Calculated properties

With GFN1-xTB (tight binding), we obtain for MoSSe (P-6m2) (remark: doubtful: it relaxed to a cell whose proportions differ from the given one's by over 8%) a total-energy difference E − E(ordered P3m1) of -4.472 meV/atom.